Calculated properties

amorphous InGaZnO4 quenched at 3 K/ps, O atom (bonded to 1 In, 1 Ga and 2 Zn; 3.96 Å from the defect) at interstitial H (charge +1; as a hydroxyl; nearest metals Ga at 2.3 Å, Ga at 2.6 Å, In at 2.8 Å, In at 3.1 Å and In at 3.1 Å) by LAK on r2SCAN geometries (remark: such values missed their lab check; a learned potential made the glass) => oxygen-17 quadrupolar coupling C_Q 3.39 MHz